Calculated properties

[PBE] ordered Sc₀.₆In₀.₄N (space group C2/m, No. 12), neutral N vacancy defect (Vac_N) (next to 1 In and 5 Sc), 30 atoms per supercell, pure elements as reference: defect formation energy = 2.96 eV